DFT results

RhPd5Al6 (Cmmm, no. 65) by r²SCAN -> lightness in the CIE L*a*b* color space 75, redness (a*) 18, CIELAB b* 34, CIELAB chroma 38
Zr3Cu2AuAl3 (P-62m, no. 189) by r²SCAN -> lightness in the CIE L*a*b* color space 78, redness (a*) 1, CIELAB b* 1, CIELAB chroma 2
CuZnGa (F-43m) by r²SCAN -> lightness in the CIE L*a*b* color space 87, redness (a*) 6, CIELAB b* 8, CIELAB chroma 10
La6FeIn2 (I4/mmm) by r²SCAN -> lightness in the CIE L*a*b* color space 80, redness (a*) -4, CIELAB b* 1, CIELAB chroma 4
Mg3Pt12Sn (P4/mmm, no. 123) by r²SCAN -> lightness in the CIE L*a*b* color space 84, redness (a*) 0.00, CIELAB b* 0.00, CIELAB chroma 1
CaAg3Zn2 (Cmcm, no. 63) by r²SCAN -> lightness in the CIE L*a*b* color space 89, redness (a*) -2, CIELAB b* 3, CIELAB chroma 3
SrPt2In (Pmma, no. 51) by r²SCAN -> lightness in the CIE L*a*b* color space 79, redness (a*) 3, CIELAB b* 6, CIELAB chroma 6
Ta6Ru5Pd (Immm, no. 71) by r²SCAN -> lightness in the CIE L*a*b* color space 79, redness (a*) 1, CIELAB b* -2, CIELAB chroma 2
La2Co3Si (R-3m, no. 166) by r²SCAN -> lightness in the CIE L*a*b* color space 80, redness (a*) -1, CIELAB b* 4, CIELAB chroma 4
InGaSn6 (P4/mmm, no. 123) by r²SCAN -> lightness in the CIE L*a*b* color space 95, redness (a*) -1, CIELAB b* -1, CIELAB chroma 1
Hf4PtAg (P4/mmm, no. 123) by r²SCAN -> lightness in the CIE L*a*b* color space 79, redness (a*) -6, CIELAB b* 5, CIELAB chroma 8
Sc4Ru2PdCu (R-3m, no. 166) by r²SCAN -> lightness in the CIE L*a*b* color space 74, redness (a*) 6, CIELAB b* 4, CIELAB chroma 7
BaTaTeO6 (P-31c, no. 163) by r²SCAN -> lightness in the CIE L*a*b* color space 49, redness (a*) -7, CIELAB b* -7, CIELAB chroma 10
YScRu (P-62m) by r²SCAN -> lightness in the CIE L*a*b* color space 80, redness (a*) -1, CIELAB b* -1, CIELAB chroma 1
Ag6Zn5 (C2/m) by r²SCAN -> lightness in the CIE L*a*b* color space 90, redness (a*) 2, CIELAB b* 2, CIELAB chroma 3
HfCu3 (Pmmn) by r²SCAN -> lightness in the CIE L*a*b* color space 76, redness (a*) 2, CIELAB b* 2, CIELAB chroma 3
Sc5SnTe5 (C2/m, no. 12) by r²SCAN+rVV10 -> lightness in the CIE L*a*b* color space 68, redness (a*) -1, CIELAB b* -1, CIELAB chroma 2
Ni3AlSi (C2/m, no. 12) by r²SCAN -> lightness in the CIE L*a*b* color space 73, redness (a*) 5, CIELAB b* 3, CIELAB chroma 6
Li3Ni3Sn2 (R3m, no. 160) by r²SCAN -> lightness in the CIE L*a*b* color space 75, redness (a*) 6, CIELAB b* 11, CIELAB chroma 13
Sc2B3C (Pmm2, no. 25) by r²SCAN -> lightness in the CIE L*a*b* color space 68, redness (a*) -1, CIELAB b* -2, CIELAB chroma 2
Co2Cu (P-3m1, no. 164) by r²SCAN -> lightness in the CIE L*a*b* color space 84, redness (a*) 1, CIELAB b* 6, CIELAB chroma 6
ZnIn5Ga4 (C2/m, no. 12) by r²SCAN -> lightness in the CIE L*a*b* color space 96, redness (a*) 0.00, CIELAB b* 0.00, CIELAB chroma 0.00
CrRh7 (Fm-3m, no. 225) by r²SCAN -> lightness in the CIE L*a*b* color space 91, redness (a*) 0.00, CIELAB b* 4, CIELAB chroma 4
YCuGa (Pnma) by r²SCAN -> lightness in the CIE L*a*b* color space 75, redness (a*) 2, CIELAB b* 10, CIELAB chroma 10
La2Ir4AsP3 (P-4m2) by r²SCAN -> lightness in the CIE L*a*b* color space 73, redness (a*) 0.00, CIELAB b* 5, CIELAB chroma 5
Hf3ZrNi2 (Cmcm, no. 63) by r²SCAN -> lightness in the CIE L*a*b* color space 82, redness (a*) 0.00, CIELAB b* 6, CIELAB chroma 6
Ti8ZnC4 (C2/m) by r²SCAN -> lightness in the CIE L*a*b* color space 72, redness (a*) 1, CIELAB b* 2, CIELAB chroma 3
Ag2Au2In (C2/c, no. 15) by r²SCAN -> lightness in the CIE L*a*b* color space 91, redness (a*) 0.00, CIELAB b* 11, CIELAB chroma 11
Y2Ir2Cu (Immm, no. 71) by r²SCAN -> lightness in the CIE L*a*b* color space 74, redness (a*) 1, CIELAB b* -2, CIELAB chroma 3
MnTe2 (R-3m) by r²SCAN+rVV10 -> lightness in the CIE L*a*b* color space 73, redness (a*) -3, CIELAB b* 3, CIELAB chroma 4
Cu4GaSn (Cmcm, no. 63) by r²SCAN -> lightness in the CIE L*a*b* color space 86, redness (a*) 1, CIELAB b* 2, CIELAB chroma 2
Ir2InB (Imm2, no. 44) by r²SCAN -> lightness in the CIE L*a*b* color space 76, redness (a*) -1, CIELAB b* 5, CIELAB chroma 5